crystal & symmetry & system & method & remark & result \\
\hline
gas-phase reaction Zr(NMe2)(OiPr)3 → Zr(NMe2)(OiPr)2 + OiPr & - & - & ωB97M(2)//PBE0-D3(BJ) & not checked against measurements & DH_298 (bond dissociation enthalpy) 480.4 kJ/mol \\
wurtzite AlN with 25% Yb on the cation sublattice & - & fully relaxed, single Al36Yb12N48 SQS & r2SCAN+rVV10 & - & mean q_B(Al) 2.49 e; mean q_B(Yb) 1.91 e; mean q_B(N) -2.35 e \\
gas-phase dissociative ionization e⁻ + SiCpH2 → SiCpH + H⁺ + 2 e⁻ & - & - & r2SCAN-D4//ωB97X-D3(BJ) & not checked against measurements & minimum energy thermochemically required for the reaction at 0 K 15.95 eV \\
amorphous In-Ga-Zn oxide (In:Ga:Zn = 2:2:1) & - & Zn atom (bonded to 4 O; 3.56 Å from the defect) at interstitial H (charge +1; as a hydroxyl; nearest metals Ga at 2.4 Å, In at 2.6 Å, In at 2.7 Å, In at 3.0 Å and Ga at 3.3 Å) & r2SCAN & such values missed their lab check; a learned potential made the glass; includes a lasting rearrangement of the glass; the sign means little, as η is near 1 & ⁶⁷Zn NQCC (C_Q) -18.4 MHz; EFG asymmetry parameter η 0.97 \\
bare Mo(110) surface & - & N atom (in C10H24MoN3; bonded to C and Mo, and to 2 Mo of the surface; one of 2 alike) of reacted Mo(NtBu)2(NMe2)2 (split into C10H24MoN3 (on Mo) and C2H6N (on Mo)), surface coverage 0.65 nm⁻² & r2SCAN on r2SCAN+rVV10 geometries & other products may be lower & ground-state partial charge on N from Bader analysis -1.28 e; final-state Bader charge of N, including the core-hole charge -1.21 e; extra electrons in the adsorbate's Bader volumes with the core hole relative to the ground state (overestimate of charge transfer) 0.81; range of initial-state N 1s core-level shifts among like atoms (max − min) 0.12 eV \\
monoclinic Nb2PdS6 & C2/m & r2SCAN-optimized geometry with lattice parameters b < c < a & r2SCAN & without dispersion, so weakly bound layers or chains may lie too far apart; it has a gap, or nearly one, in some functional, so may be no metal & average carrier speed at the Fermi level 3.77 ×10⁵ m/s \\
amorphous phase of In-Ga-Zn-O with 4:2:3 cation stoichiometry & - & O atom (bonded to 1 In and 2 Ga; 2.81 Å from the defect) at interstitial H (charge -1; as a hydroxyl; nearest metals In at 2.4 Å, In at 2.5 Å, Ga at 2.9 Å, Ga at 2.9 Å and In at 3.1 Å) & LAK on r2SCAN geometries & such values missed their lab check; a learned potential made the glass; it may ionize in a larger cell; metals trap two of the electrons, and in HSE06 such forms are almost never as stable as charge +1; includes a lasting rearrangement of the glass & ¹⁷O quadrupole coupling C_Q (eQV_zz/h) 5.51 MHz \\
gas-phase dissociative ionization e⁻ + AlMe2(NEtMe) → AlMe2 + NEtMe⁺ (rearranged) + 2 e⁻ & - & - & ωB97M-V//ωB97X-D3(BJ) & not checked against measurements & minimum energy thermochemically required for the reaction at 0 K 9.30 eV \\